Cd3 In1 Mg6 in P2$_{1}$/m, No. 11 by G0W0@r2SCAN → lifetime of electrons at 2 eV by G0W0 10.2 fs, inelastic mean free path of electrons at 2 eV by G0W0 9.7 nm, inelastic mean free path of electrons at 5 eV by G0W0 1.8 nm, lifetime of holes at 2 eV by G0W0 8.5 fs, inelastic mean free path of holes at 2 eV by G0W0 7.9 nm
Ge1 Ti2 in P$\bar{6}$2m, No. 189 by G0W0@r2SCAN → lifetime of electrons at 2 eV by G0W0 4.7 fs, inelastic mean free path of electrons at 2 eV by G0W0 0.7 nm, inelastic mean free path of electrons at 5 eV by G0W0 0.2 nm, lifetime of holes at 2 eV by G0W0 5.0 fs, inelastic mean free path of holes at 2 eV by G0W0 1.2 nm
Li2SrBi2 in P4/nmm, start: r²SCAN by G0W0@r2SCAN → lifetime of electrons at 2 eV by G0W0 22.2 fs, inelastic mean free path of electrons at 2 eV by G0W0 10.2 nm, lifetime of holes at 2 eV by G0W0 2.2 fs, inelastic mean free path of holes at 2 eV by G0W0 1.1 nm, inelastic mean free path of electrons at 5 eV by G0W0 1.6 nm
ZrIn in P4/mmm by G0W0@r2SCAN → lifetime of electrons at 2 eV by G0W0 6.3 fs, inelastic mean free path of electrons at 2 eV by G0W0 3.6 nm, inelastic mean free path of electrons at 5 eV by G0W0 1.0 nm, lifetime of holes at 2 eV by G0W0 5.4 fs, inelastic mean free path of holes at 2 eV by G0W0 2.9 nm
MoTc in Pm-3m by G0W0@r2SCAN → lifetime of electrons at 2 eV by G0W0 4.2 fs, inelastic mean free path of electrons at 2 eV by G0W0 2.1 nm, inelastic mean free path of electrons at 5 eV by G0W0 1.7 nm, lifetime of holes at 2 eV by G0W0 10.9 fs, inelastic mean free path of holes at 2 eV by G0W0 7.1 nm
Bi2 Ca5 Sb2 in Cmce, No. 64 by G0W0@r2SCAN → lifetime of electrons at 2 eV by G0W0 9.1 fs, inelastic mean free path of electrons at 2 eV by G0W0 1.65 nm, inelastic mean free path of electrons at 5 eV by G0W0 0.4 nm, lifetime of holes at 2 eV by G0W0 3.8 fs, inelastic mean free path of holes at 2 eV by G0W0 0.9 nm
parkerite-type Ni$_{3}$Bi$_{2}$Se$_{2}$ by G0W0@r2SCAN → lifetime of electrons at 2 eV by G0W0 5.9 fs, inelastic mean free path of electrons at 2 eV by G0W0 2.3 nm, inelastic mean free path of electrons at 5 eV by G0W0 1.9 nm, lifetime of holes at 2 eV by G0W0 5.9 fs, inelastic mean free path of holes at 2 eV by G0W0 0.4 nm
Pd1 Se1 Y2 in Cmcm, No. 63 by G0W0@r2SCAN → lifetime of electrons at 2 eV by G0W0 4.3 fs, inelastic mean free path of electrons at 2 eV by G0W0 1.5 nm, inelastic mean free path of electrons at 5 eV by G0W0 0.5 nm, lifetime of holes at 2 eV by G0W0 5.0 fs, inelastic mean free path of holes at 2 eV by G0W0 1.2 nm
Al1 Re2 Si3 in P4mm, No. 99 by G0W0@r2SCAN → lifetime of electrons at 2 eV by G0W0 7.4 fs, inelastic mean free path of electrons at 2 eV by G0W0 3.4 nm, inelastic mean free path of electrons at 5 eV by G0W0 1.93 nm, lifetime of holes at 2 eV by G0W0 22.7 fs, inelastic mean free path of holes at 2 eV by G0W0 6.9 nm
Ba2 In2 Sb3 in C2/m, No. 12 by G0W0@r2SCAN → lifetime of electrons at 2 eV by G0W0 8.7 fs, inelastic mean free path of electrons at 2 eV by G0W0 2.4 nm, inelastic mean free path of electrons at 5 eV by G0W0 0.8 nm, lifetime of holes at 2 eV by G0W0 6.1 fs, inelastic mean free path of holes at 2 eV by G0W0 1.4 nm
Sb2 Sc5 Si2 in Cmce, No. 64 by G0W0@r2SCAN → lifetime of electrons at 2 eV by G0W0 4.1 fs, inelastic mean free path of electrons at 2 eV by G0W0 0.7 nm, inelastic mean free path of electrons at 5 eV by G0W0 0.3 nm, lifetime of holes at 2 eV by G0W0 6.9 fs, inelastic mean free path of holes at 2 eV by G0W0 1.5 nm
D022 HfAl$_{3}$ by G0W0@r2SCAN → lifetime of electrons at 2 eV by G0W0 12.7 fs, inelastic mean free path of electrons at 2 eV by G0W0 7.1 nm, inelastic mean free path of electrons at 5 eV by G0W0 1.4 nm, lifetime of holes at 2 eV by G0W0 7.0 fs, inelastic mean free path of holes at 2 eV by G0W0 4.9 nm
Ca1 Pd2 Si1 in Pnma, No. 62 by G0W0@r2SCAN → lifetime of electrons at 2 eV by G0W0 7.9 fs, inelastic mean free path of electrons at 2 eV by G0W0 3.0 nm, inelastic mean free path of electrons at 5 eV by G0W0 0.7 nm, lifetime of holes at 2 eV by G0W0 9.0 fs, inelastic mean free path of holes at 2 eV by G0W0 1.3 nm
B1 Mg1 in R$\bar{3}$m, No. 166 by G0W0@r2SCAN → lifetime of electrons at 2 eV by G0W0 7.9 fs, inelastic mean free path of electrons at 2 eV by G0W0 9.1 nm, inelastic mean free path of electrons at 5 eV by G0W0 2.2 nm, lifetime of holes at 2 eV by G0W0 5.4 fs, inelastic mean free path of holes at 2 eV by G0W0 4.7 nm
Au1 Rh2 Zr1 in Fm$\bar{3}$m, No. 225 by G0W0@r2SCAN → lifetime of electrons at 2 eV by G0W0 9.1 fs, inelastic mean free path of electrons at 2 eV by G0W0 3.7 nm, inelastic mean free path of electrons at 5 eV by G0W0 2.0 nm, lifetime of holes at 2 eV by G0W0 2.7 fs, inelastic mean free path of holes at 2 eV by G0W0 0.9 nm
As1 Cu1 Te1 in Pnma, No. 62 by G0W0@r2SCAN → lifetime of electrons at 2 eV by G0W0 8.9 fs, inelastic mean free path of electrons at 2 eV by G0W0 3.05 nm, inelastic mean free path of electrons at 5 eV by G0W0 1.6 nm, lifetime of holes at 2 eV by G0W0 6.0 fs, inelastic mean free path of holes at 2 eV by G0W0 1.7 nm
Y2TiAl3 in R-3m, start: r²SCAN by G0W0@r2SCAN → lifetime of electrons at 2 eV by G0W0 3.28 fs, inelastic mean free path of electrons at 2 eV by G0W0 0.9 nm, lifetime of holes at 2 eV by G0W0 3.0 fs, inelastic mean free path of holes at 2 eV by G0W0 1.4 nm, inelastic mean free path of electrons at 5 eV by G0W0 0.4 nm
C4 Hf3 Ta1 in R$\bar{3}$m, No. 166 by G0W0@r2SCAN → lifetime of electrons at 2 eV by G0W0 11.6 fs, inelastic mean free path of electrons at 2 eV by G0W0 8.0 nm, inelastic mean free path of electrons at 5 eV by G0W0 2.1 nm, lifetime of holes at 2 eV by G0W0 17.1 fs, inelastic mean free path of holes at 2 eV by G0W0 9.8 nm
Pt2AuZn in P4/mmm by G0W0@r2SCAN → lifetime of electrons at 2 eV by G0W0 11.1 fs, inelastic mean free path of electrons at 2 eV by G0W0 12.2 nm, inelastic mean free path of electrons at 5 eV by G0W0 3.4 nm, lifetime of holes at 2 eV by G0W0 4.3 fs, inelastic mean free path of holes at 2 eV by G0W0 1.5 nm
ordered Ta$_{0.3}$Nb$_{0.7}$ in C2/m, No. 12 by G0W0@r2SCAN → lifetime of electrons at 2 eV by G0W0 7.2 fs, inelastic mean free path of electrons at 2 eV by G0W0 5.0 nm, inelastic mean free path of electrons at 5 eV by G0W0 0.7 nm, lifetime of holes at 2 eV by G0W0 2.9 fs, inelastic mean free path of holes at 2 eV by G0W0 1.1 nm
Sc2NiS in R-3m, start: r²SCAN by G0W0@r2SCAN → lifetime of electrons at 2 eV by G0W0 5.3 fs, inelastic mean free path of electrons at 2 eV by G0W0 1.03 nm, lifetime of holes at 2 eV by G0W0 6.0 fs, inelastic mean free path of holes at 2 eV by G0W0 0.5 nm, inelastic mean free path of electrons at 5 eV by G0W0 0.5 nm
Hf3 S6 Tl1 in P$\bar{3}$m1, No. 164 by G0W0@r2SCAN → lifetime of electrons at 2 eV by G0W0 2.4 fs, inelastic mean free path of electrons at 2 eV by G0W0 1.1 nm, inelastic mean free path of electrons at 5 eV by G0W0 0.9 nm, lifetime of holes at 2 eV by G0W0 11.1 fs, inelastic mean free path of holes at 2 eV by G0W0 3.5 nm
tsumoite (BiTe), start: r²SCAN by G0W0@r2SCAN → lifetime of electrons at 2 eV by G0W0 19.4 fs, inelastic mean free path of electrons at 2 eV by G0W0 11.9 nm, lifetime of holes at 2 eV by G0W0 24.7 fs, inelastic mean free path of holes at 2 eV by G0W0 15.4 nm, inelastic mean free path of electrons at 5 eV by G0W0 2.0 nm
Ba1 Ir1 Si1 in P4/nmm, No. 129 by G0W0@r2SCAN → lifetime of electrons at 2 eV by G0W0 3.5 fs, inelastic mean free path of electrons at 2 eV by G0W0 1.0 nm, inelastic mean free path of electrons at 5 eV by G0W0 0.6 nm, lifetime of holes at 2 eV by G0W0 5.5 fs, inelastic mean free path of holes at 2 eV by G0W0 1.63 nm
Sb3 Se1 Y4 in Cmmm, No. 65 by G0W0@r2SCAN → lifetime of electrons at 2 eV by G0W0 6.4 fs, inelastic mean free path of electrons at 2 eV by G0W0 2.9 nm, inelastic mean free path of electrons at 5 eV by G0W0 1.1 nm, lifetime of holes at 2 eV by G0W0 13.2 fs, inelastic mean free path of holes at 2 eV by G0W0 4.9 nm
Sc2Ni3Si in R-3m by G0W0@r2SCAN → lifetime of electrons at 2 eV by G0W0 3.9 fs, inelastic mean free path of electrons at 2 eV by G0W0 1.1 nm, inelastic mean free path of electrons at 5 eV by G0W0 0.4 nm, lifetime of holes at 2 eV by G0W0 5.6 fs, inelastic mean free path of holes at 2 eV by G0W0 1.01 nm
K5Bi2Sb2 in C2/m by G0W0@r2SCAN → lifetime of electrons at 2 eV by G0W0 3.14 fs, inelastic mean free path of electrons at 2 eV by G0W0 0.9 nm, inelastic mean free path of electrons at 5 eV by G0W0 0.6 nm, lifetime of holes at 2 eV by G0W0 1.2 fs, inelastic mean free path of holes at 2 eV by G0W0 0.3 nm
B2 Ir1 Mo2 in Pnnm, No. 58 by G0W0@r2SCAN → lifetime of electrons at 2 eV by G0W0 6.0 fs, inelastic mean free path of electrons at 2 eV by G0W0 1.4 nm, inelastic mean free path of electrons at 5 eV by G0W0 0.6 nm, lifetime of holes at 2 eV by G0W0 7.0 fs, inelastic mean free path of holes at 2 eV by G0W0 1.9 nm
Heusler MgNi$_{2}$Sn by G0W0@r2SCAN → lifetime of electrons at 2 eV by G0W0 9.1 fs, inelastic mean free path of electrons at 2 eV by G0W0 6.9 nm, inelastic mean free path of electrons at 5 eV by G0W0 3.2 nm, lifetime of holes at 2 eV by G0W0 2.7 fs, inelastic mean free path of holes at 2 eV by G0W0 0.323 nm
B1 Cr2 in I4/mcm, No. 140 by G0W0@r2SCAN → lifetime of electrons at 2 eV by G0W0 4.0 fs, inelastic mean free path of electrons at 2 eV by G0W0 0.8 nm, inelastic mean free path of electrons at 5 eV by G0W0 0.5 nm, lifetime of holes at 2 eV by G0W0 5.6 fs, inelastic mean free path of holes at 2 eV by G0W0 1.5 nm
Si3 Sr2 in Cmcm, No. 63 by G0W0@r2SCAN → lifetime of electrons at 2 eV by G0W0 4.2 fs, inelastic mean free path of electrons at 2 eV by G0W0 2.5 nm, inelastic mean free path of electrons at 5 eV by G0W0 0.76 nm, lifetime of holes at 2 eV by G0W0 5.7 fs, inelastic mean free path of holes at 2 eV by G0W0 1.6 nm
Sn1 W3 in Pm$\bar{3}$n, No. 223 by G0W0@r2SCAN → lifetime of electrons at 2 eV by G0W0 8.9 fs, inelastic mean free path of electrons at 2 eV by G0W0 3.0 nm, inelastic mean free path of electrons at 5 eV by G0W0 0.98 nm, lifetime of holes at 2 eV by G0W0 13.7 fs, inelastic mean free path of holes at 2 eV by G0W0 4.0 nm